Simulation summary

crystal & space group & theory & remark & magnetic moment per atom [Bohr magnetons per atom] \\
\hline
Pd$_4$Nb$_3$C$_3$ & No. 139 & r2SCAN & - & 0.00 \\
TiLa$_3$O$_6$ & No. 11 & r2SCAN+U & - & 0.00 \\
YCu3Sb3 & P63/m & r2SCAN+rVV10 & - & 0.00 \\
Sr2AuTl & Fm-3m & r2SCAN & - & 0.00 \\
Ni$_2$Mn$_2$GeSb & No. 122 & r2SCAN & - & 1.24 \\
Fe$_2$SiO$_3$Se & No. 14 & r2SCAN+rVV10 & - & 0.00 \\
Sn$_7$Ge$_3$ & No. 4 & r2SCAN & - & 0.00 \\
GaCu$_3$O$_6$ & No. 141 & r2SCAN & - & 0.00 \\
Al$_8$Ni$_7$Mg$_{15}$O$_{15}$ & No. 123 & r2SCAN & - & 0.00 \\
CaZrSe3 & Pnma & r2SCAN & - & 0.00 \\
Hf6Zr2C & P21/m & r2SCAN & - & 0.00 \\
CoFe$_3$B$_3$ & No. 26 & r2SCAN & the magnetic order is undecided & 1.06 \\
AlB$_4$O$_8$H & No. 59 & r2SCAN & - & 0.00 \\
Sn$_8$Pd$_9$NiHf$_7$Sc & No. 160 & r2SCAN & - & 0.03 \\
W$_2$MgO$_6$ & No. 31 & r2SCAN+U & - & 0.00 \\
Al$_4$Fe$_3$Li & No. 139 & PBEsol & - & 0.08 \\
Ga$_7$C & No. 164 & r2SCAN & - & 0.00 \\
AlCo$_2$LaO$_5$ & No. 2 & r2SCAN+U & - & 0.00 \\
Sr$_6$Ge & No. 164 & r2SCAN & - & 0.00 \\
V$_3$BiO$_6$ & No. 57 & r2SCAN+U+rVV10 & - & 0.20 \\
Tc$_3$Sr$_2$BaO$_9$ & No. 74 & HSE06 & - & 0.00 \\
W$_3$S$_7$ & No. 166 & r2SCAN+rVV10 & - & 0.00 \\
IrOsW & No. 141 & PBEsol & - & 0.00 \\
AlBe$_4$O$_4$N & No. 1 & r2SCAN & - & 0.00 \\